Computed values

compound  case  functional  remark  height of the Fermi level above the top of the valence band at 3×10¹³ holes per square centimeter [meV]  height of the Fermi level above the top of the valence band at 1×10¹³ holes per square centimeter [meV]  height of the Fermi level above the top of the valence band at 0.3×10¹³ holes per square centimeter [meV]  EF relative to the CBM (ns = 0.3×10¹³ cm⁻²) [meV]  EF relative to the CBM (ns = 1×10¹³ cm⁻²) [meV]  EF relative to the CBM (ns = 3×10¹³ cm⁻²) [meV]
AbbA BccB-stacked parallel InSe bilayer  stacking read from the bottom up, capitals denote anions, electrostatically doped in a symmetric double-gate geometry, carrier temperature 300 K, ions clamped  rev-vdW-DF2  not checked against measurements; rough if the carriers fill a light pocket  22  55  88  58  135  380